1. Zr-Fe-Ni-Pd compound ZrFeNi2Pd2 [Imm2]: DFT-PBEsol E_form -0.2 eV per atom
2. gold antimonide Au3Sb2 [Pbam]: DFT-r2SCAN E_form 0.0 eV per atom